{"compound": "amorphous InGaZnO4 of low density (4.75 g/cm³)", "system": "Ga atom (bonded to 4 O; 3.98 Å from the defect) at an O vacancy (charge +2; the missing O was bonded to 1 In, 1 Ga and 1 Zn; nearest metals In at 2.3 Å, Zn at 2.4 Å, Ga at 2.7 Å, Zn at 2.9 Å and Zn at 3.5 Å)", "method": "LAK on r²SCAN geometries", "remark": "such values missed their lab check; a learned potential made the glass; includes a lasting rearrangement of the glass", "NQCC C_Q for Ga-71 [MHz]": -17.4}